{"compound": "pyrite-type NiSe2", "space_group": "Pa-3", "method": "r2SCAN meta-GGA", "bulk modulus B0 [GPa]": 77}